We ran PBEsol ΔSCF on r2SCAN+rVV10 geometries on a surface Cu atom (bonded to 9 Cu, and to O of the adsorbate; level with the adsorbate-free surface's top heavy atom; one of 5 alike) beside reacted HNO3 (split into NO2 (on Cu) and OH (on Cu)) on bare Cu(111) surface (coverage 1.14 per nm²) (remark: other products may be lower) and found that its Cu 2p3/2 BE (vs. EF, one-point calibration to experiment) is 932.39 eV and its binding energy offset of the copper 2p3/2 photoemission peak from the substrate's own peak is -0.42 eV.
We ran HSE06 ΔSCF on r2SCAN+rVV10 geometries on a surface Cu atom (bonded to O; 1.2 Å below the adsorbate-free surface's top heavy atom) beside reacted AlMe2(OiPr) (split into C4H10AlO (on Cu and O) and CH3 (on O)) on Cu2O(111) (clean surface) (coverage 0.81 per nm²) (remark: its lab check passed, but had no case like this; another termination may be more stable; the surface is metastable, as it has a lower form; includes a rearrangement of the slab; its calibration, in a metal, may not carry over; other products may be lower; less sure for a transition metal in a compound) and found that its EB(Cu 2p3/2) (adsorbate-free surface E_vac = 0, calibrated to one experimental line) is 937.61 eV.